{"compound": "IGZO", "space_group": "P2/m", "system": "point defect Fᵢ, ordered-cation model, N↑ − N↓ equivalent to 1 μB at q = 0 and 0 μB at q = -1", "method": "HSE06 + one-dimensional multiphonon theory", "remark": "the carrier changes its orbital on the way; one vibration describes it poorly; from an extrapolated curve; other routes probably dominate; such values missed their lab check badly, and real capture can be far faster", "direct NMP hole capture cross section, 300 K, charge state -1 [cm²]": 3.2e-15, "direct NMP hole capture cross section, 150 K, charge state -1 [cm²]": 4.1e-15, "direct NMP hole capture cross section, 450 K, charge state -1 [cm²]": 2.6e-15, "direct multiphonon hole capture coefficient at 300 K for the defect in charge state -1 [cm³/s]": 2.6e-08, "activation energy of the hole capture cross section near 300 K for charge state -1 [eV]": -0.01}
{"compound": "monoclinic hafnium oxide", "space_group": "P2₁/c", "system": "Nᵢ–Si_Hf, charge -1, at a 4-fold site of O, C1 symmetry, local vibrational mode: the highest of 4, mainly a stretch of O-N", "method": "r²SCAN", "remark": "its lab check passed, but had no case like this", "harmonic frequency ω [1/cm]": 976, "harmonic frequency with the defect's ²⁸Si replaced by ³⁰Si [1/cm]": 975, "ν̃_harm (¹⁴N → ¹⁵N at the defect's N) [1/cm]": 962, "harmonic frequency ω with an O atom 1.45 Å away from the defect's N labeled as ¹⁸O instead of ¹⁶O [1/cm]": 951}
{"compound": "copper", "space_group": "Fm3̄m", "system": "point defect W_Cu", "method": "GGA-PBEsol", "remark": "this method missed its lab check", "isotropic elastic dipole (positive for lattice expansion) [eV]": 6.0}
{"compound": "gas-phase dissociative ionization e⁻ + GaMe2(iBu) → GaMe(iBu)⁺ + CH3 + 2 e⁻", "method": "ωB97M-V//ωB97X-D3(BJ)", "remark": "not checked against measurements", "Eth (thermochemical, 0 K) [eV]": 8.85}
{"compound": "monoclinic (P21/c) Hf0.5Zr0.5O2", "system": "clamped to the polar phase's (011) plane at +1% biaxial strain, in its own lowest orientation, one quasi-random Hf16Zr16O64 cell", "method": "GGA-PBEsol", "remark": "not checked against measurements", "mean static k value at fixed strain": 21.0, "static permittivity normal to the film (at fixed strain, with its long axis in the film's plane and its twofold axis at about 45° to the film's normal)": 23.3, "average ion-clamped dielectric constant ε∞": 5.20, "smallest eigenvalue of the static εr tensor at zero strain change": 15.9, "middle eigenvalue of the static dielectric tensor at fixed strain": 23.2, "ε_max^S (static, largest principal value)": 24.0}
{"compound": "R-type MoSe₂ homobilayer with AbA BcB stacking", "system": "under +4% biaxial strain, stacking listed bottom to top, anions in uppercase", "method": "rev-vdW-DF2 with spin-orbit coupling", "remark": "not checked against measurements", "splitting between the two highest valence bands at K [meV]": 75, "mean on-site electrostatic potential of the top layer with respect to that of the bottom layer [mV]": -66.5}
{"compound": "CH3C(CH3)O adsorbed on Si-terminated C54-TiSi2(111)", "method": "optB88-vdW//rev-vdW-DF2", "remark": "the same calculation in rev-vdW-DF2 missed its lab check on binding energies", "ΔG_ads (harmonic approximation, 200 °C, 10 Pa) [eV]": 0.22, "ΔG_ads (harmonic approximation, 300 °C, 10 Pa) [eV]": 0.52, "ΔG_ads (harmonic approximation, 400 °C, 10 Pa) [eV]": 0.81}
{"compound": "molecule of H₂ occupying an interstice in an amorphous oxide of In and Ga in the atomic ratio 1:5", "system": "mean for sites next to voids, Fermi energy at the conduction band edge, with respect to gaseous H₂", "method": "r²SCAN", "remark": "a learned potential made the glass; not checked against measurements", "defect formation energy ΔEf (charge state 0, H₂ not dissociated) [eV]": 0.16}
{"compound": "H/Si(110) (H-capped everywhere but the reacting site)", "system": "band of the Si-H stretch of SiH bonded to three Si (3 modes per cell) at the reacting site after the step PH3(g) → PH2* + H* (at two bonded surface atoms (bare Si and bare Si)), 1.3 nm² surface cell", "method": "GGA-PBEsol", "remark": "not checked against measurements; the product may have lower forms", "per-cell infrared absorption intensity for light polarized normal to the surface [km/mol]": 22}
{"compound": "fifth transition state in the aqueous cleavage of the Si-O bond of Si(NHSiH3)2(OH)-OSiH3 (a cluster model of silicon oxynitride) by H3PO4", "system": "3 further explicit waters, etchant at 1 mol/L, associative path; at this point: Si-O breaks and H transfer", "method": "ωB97M-V/SMD//B3LYP-D4", "WBI of the Si–O bond to the leaving group": 0.10, "IAO charge on the central Si atom [e]": 1.82, "q_IAO(leaving O) [e]": -0.90}
{"compound": "inverse spinel zinc orthostannate", "space_group": "P4₁22", "system": "point defect Al_Zn, 4a site, 6-fold coordinated by O, average neighbour distance 2.13 Å, at the chemical potentials giving the lowest formation energy, μ_Al = -4.29 eV and μ_Zn = -0.48 eV referenced to the elements", "method": "r2SCAN with HSE06 band edges", "remark": "not checked against measurements", "formation energy E_f of the defect with charge +1 for a Fermi level at the top of the valence band [eV]": -2.63, "defect formation energy at mid-gap [eV]": -1.00}
{"compound": "complexation equilibrium [Pt(H₂O)₄]²⁺ + SO₄²⁻ ⇌ [Pt(SO₄)(H₂O)₃] + H₂O in water", "system": "ligand, in any protonation state: sulfate", "method": "ωB97M-V/SMD//B3LYP-D4 with 12 explicit outer waters", "remark": "this method missed its lab check; the method's mean absolute error on like measurements is 1.8 log units", "base-10 logarithm of the binding constant K at 25 °C": 3.8, "ΔrG° at 25 °C [kJ mol⁻¹]": -21.5}
{"compound": "gas-phase reaction Sr(C5Me5)2 + H2O → Sr(C5Me5)(OH) + C5Me5H", "method": "transition-state theory on ωB97M(2)//PBE0-D3(BJ)", "remark": "not checked against measurements; the saddle lies below the separated products; the reactants first form a complex; the barrier from the reactants' complex may be much higher", "log10 of the reaction frequency per molecule (s⁻¹) in 100 Pa of co-reactant at 200 °C": 2.8, "log10 of the reaction frequency per molecule (s⁻¹) in 100 Pa of co-reactant at 300 °C": 2.7, "log10 of the reaction frequency per molecule (s⁻¹) in 100 Pa of co-reactant at 400 °C": 2.7}
{"compound": "3L-WSe₂ with AbA/CaC/AbA stacking order", "system": "stacking listed bottom to top, anions in uppercase", "method": "rev-vdW-DF2 with spin-orbit coupling", "remark": "not checked against measurements", "layer 2 contribution to the CBM (layers counted from the bottom) [%]": 55, "layer 3 contribution to the CBM (layers counted from the bottom) [%]": 22}
{"compound": "lone gallium adatom on suspended monolayer 1H-WS₂ with one W and three of its coordinating S atoms missing, cut from the upper surface", "system": "adsorption site on approach from below", "method": "r2SCAN+rVV10", "Bader charge on the Ga atom [e]": 0.49, "Hirshfeld spin moment of Ga [μB]": 0.07, "total spin moment M_tot [μB]": 1, "shortest gallium–sulfur distance [angstrom]": 2.74, "shortest gallium–tungsten distance [angstrom]": 3.32}
{"compound": "the reaction MoOBr2* → MoOBr* + Br* on Mo(110)", "method": "RPBE//rev-vdW-DF2", "remark": "this method puts whole depositions too far uphill", "ΔrE for separately adsorbed species [eV]": -0.89}
{"compound": "amorphous Si3N4 with 4.3 NH2 and 4.3 NH per nm²", "system": "reaction N-H* + HfCp2Me2 → N-Hf(C5H5)2Me* + CH4 (HfCp2Me2 = bis(cyclopentadienyl)dimethylhafnium) at a full inhibitor layer of acetic acid (bound by AcOH + NH2* → C2H3O2* + NH3; 4.3 per nm²), 1.16 nm² cell, gas at 10 Pa", "method": "transition-state theory on ωB97M-V//r2SCAN+rVV10", "remark": "not checked against measurements; from a constrained structure, not a true saddle; its edge-sharing tetrahedra may be unusually reactive; one patch of a glass that a learned potential made; the slab has a lower form; with estimated vibrations", "Arrhenius activation energy Ea with the adsorbed state as initial state, T = 250 °C [eV]": 1.77, "log10 of the rate constant from the adsorbed state in s⁻¹ at 250 °C": -6.1, "base-10 logarithm of the reverse rate coefficient in s⁻¹ at 250 °C": 7.4, "log10 of the reactive sticking coefficient at 250 °C": -15.4}
{"compound": "gas-phase ion-pair formation e⁻ + BMe2(NH3) → BMe(NH3)⁺ + CH3⁻ + e⁻", "method": "r2SCAN-D4//ωB97X-D3(BJ)", "remark": "not checked against measurements", "Eth (thermochemical, 0 K) [eV]": 9.45}
{"compound": "Sc-doped rutile TiO₂ with 2 Sc replacing Ti and 1 O vacancy per 8 formula units", "system": "energetically most favorable arrangement found, (110) epilayer strained to match SnO₂, Cm space group, axes of the rutile parent cell with a ≤ b, single-domain fixed-cell response at 0 K", "method": "GGA-PBEsol", "remark": "the same calculation in r2SCAN+rVV10 missed its lab check; for one orientation of the dopants; the cell is polar, so this may be a frozen ferroelectric's response; undoped rutile TiO2 comes out much too soft", "smallest principal component of the static permittivity tensor": 29.9, "intermediate principal value of the static permittivity tensor": 59.8, "ε_static (largest eigenvalue)": 84.8}
{"compound": "Co(CH₂CHCH)(CO)₃* → Co(CO)₃* + CH₂CHCH* on Co/Si-terminated CoSi(100)", "method": "harmonic transition-state theory on optB88-vdW//rev-vdW-DF2", "remark": "the same calculation in rev-vdW-DF2 missed its lab check on barriers; no saddle, as the path falls straight to the products", "log10 of the reverse rate constant in s⁻¹ at 300 °C, per site at unit coverages": 4.3}
{"compound": "single Hf_Si defect 1.4 Å beneath the Si-terminated NiSi₂(111) surface", "method": "r2SCAN+rVV10 on rescaled rev-vdW-DF2 geometries", "remark": "the same calculation in rev-vdW-DF2 missed its lab check on pure metals", "energy to replace one silicon atom with hafnium using the elemental solids as reservoirs [eV]": 0.83, "E_segr from a like site at 4.6 Å depth to this site (negative if exothermic) [eV]": 0.56}
{"compound": "gadolinium- and scandium-doped Pca2_1 ZrO₂ with the two dopants on 3.12% and 3.12% of the cation sites respectively and 1.56% of the O sites vacant for charge compensation", "system": "stress-free, single Zr₃₀GdScO₆₃ special quasirandom structure, collective polarization reversal through the nonpolar tetragonal intermediate", "method": "r²SCAN", "remark": "not checked against measurements", "energy barrier to polarisation reversal, ΔEb [meV per formula unit]": 31.8, "energy offset of the reversed-polarization state from the starting state, without dopant migration [meV per formula unit]": 9.3, "spontaneous polarization Ps (half the switched charge along c) [μC/cm²]": 47.3}
{"compound": "pristine (100) surface of TiN", "system": "reaction HfCpCl3 → C5H4Cl3Hf* + H* (by C-H scission, with the H going to the surface's N; HfCpCl3 = trichloro(cyclopentadienyl)hafnium), 1.16 nm² surface unit cell, gas-phase pressure of 10 Pa", "method": "transition-state theory on optB88-vdW//r2SCAN+rVV10", "remark": "r2SCAN+rVV10 missed its lab check on sticking probabilities; with estimated vibrations", "log10 of the rate constant from the adsorbed state in s⁻¹ at 250 °C": 3.1}
{"compound": "amorphous Al₂O₃ with 7.2×10¹⁴ OH/cm²", "system": "MoOCl4 adsorbed on a full inhibitor layer of ethanol (bound by EtOH + OH* → C2H5O* + H2O; 5.4 per nm²), less one molecule per cell,, 1.11 nm² surface unit cell, gas-phase pressure of 10 Pa", "method": "transition-state theory on HSE06-D3(BJ)//r2SCAN+rVV10", "remark": "not checked against measurements; one patch of a glass that a learned potential made; the slab has a lower form; with estimated vibrations", "log₁₀ of the equilibrium fractional surface coverage of the undissociated molecule at 400 °C, reactions excluded": -7.8}
{"compound": "single Sn adatom on α-cristobalite SiO2(101) with 4.9 single silanols per nm²", "system": "unreacted with the surface", "method": "rev-vdW-DF2", "remark": "the same calculation in r2SCAN+rVV10 missed its lab check; the program warned about an electronic state", "adatom binding energy Eb, free-atom reference (positive = bound) [eV]": 0.70}
{"compound": "clean Ru(0001)", "system": "surface Ru atom (bonded to 9 Ru, and to Cl and Mo of the adsorbate; 0.1 Å above the adsorbate-free surface's top heavy atom) beside reacted MoOCl4 (split into ClMoO (on Ru) and 3 × Cl (on Ru)), 0.99 nm⁻² coverage", "method": "r2SCAN ΔSCF on r2SCAN+rVV10 geometries", "remark": "its lab check passed, but had no case like this; other products may be lower", "Ru 3d5/2 core-level binding energy relative to EF (calibrated against one experimental peak) [eV]": 279.91, "ΔBE(Ru 3d5/2) vs. the substrate peak [eV]": -0.09, "Ru 3d5/2 CLS in the initial-state approximation, relative to the substrate peak [eV]": -0.10, "Ru 3d5/2 final-state shift vs. the substrate line [eV]": 0.01}
{"compound": "gas-phase dissociation BCl3(NMe3) → BCl3 + NMe3", "method": "ωB97M-V//ωB97X-D3(BJ)", "remark": "not checked against measurements", "bond dissociation energy at 0 K [eV]": 1.33}
{"compound": "thermal-mode ALD of TaSi₂, step 1 Ta(CH₃O)₅, step 2 Si₂Cl₆, step 3 H₂, on the Si-terminated TaSi₂(101̄2) growth surface", "system": "doses: 10 Pa for 2 s then 100 Pa for 10 s then 100 Pa for 10 s, with 5 s purges", "method": "a mean-field microkinetic model on r2SCAN+rVV10//rev-vdW-DF2 (worse than guessing on published processes)", "remark": "this model missed its lab check; growth from the precursor alone may be false; the model has no sink for the precursor's carbon, so any that stays limits growth; saturation is unsure, as dense layers rebuild the surface; no growth of TaSi2, with solid SiO2 favoured; that may be false, as this functional puts deposition too far uphill", "net Si growth per cycle at 300 °C [atoms/nm²]": 0.00, "net Ta growth per cycle at 300 °C [atoms/nm²]": 0.00}
{"compound": "a-InZnO (In:Zn = 1:3)", "system": "nearest metal to an H on metal at interstitial H (charge -1)", "method": "r2SCAN ΔSCF", "remark": "not checked against measurements; a learned potential made the glass; some sites include a lasting rearrangement of the glass; most sites probably have a lower form", "site-to-site variation (1σ) in the Zn 2p core-level shift across the 15 sites where the atom in question is Zn [eV]": 0.20}
{"compound": "perovskite BaTiO₃ with 1 Ga_Ti and 1 Nb_Ti substitutions in 8 formula units", "system": "lowest-energy config. found, stress = 0, SG Cm, pseudocubic a ≤ b ≤ c", "method": "GGA-PBEsol", "remark": "not checked against measurements", "length of lattice vector a [angstrom]": 3.989, "cell parameter along the b axis [angstrom]": 3.989, "length of lattice vector c [angstrom]": 4.013, "volume per formula unit [Å^3]": 63.84, "average bond angle at the anions bridging octahedra [degrees]": 174.7, "maximum angular distortion of the unit cell from 90° [degrees]": 0.1}
{"compound": "the aqueous cleavage of the Si-O bond of Si(OSiH3)(CH3)2-OSiH3 (a cluster model of a low-k organosilicate) by acid hydrolysis with H3O⁺", "system": "3 further explicit waters, etchant at 1 mol/L, associative path", "method": "B3LYP-D4/C-PCM", "remark": "this method missed its lab check; probably too high, as the hydronium must stay beside the bond", "free-energy increase ΔG at 25 °C between the two states identified by ωB97M-V as setting the barrier [kJ mol⁻¹]": 96.5}
{"compound": "reaction of P(O)(OH)₂(OP(O)(OH)₂) with HF in water to yield P(O)F(OH)₂ and H₃PO₄", "system": "pure water as a continuum only, non-dissociated solutes at 1 mol/L", "method": "ωB97M-V/SMD//B3LYP-D4", "remark": "checked against only a few measurements; the continuum hydrates HF too weakly", "ΔrG(25 °C) [kJ mol⁻¹]": -36.3, "electronic reaction energy ΔE [kJ mol⁻¹]": -26.4}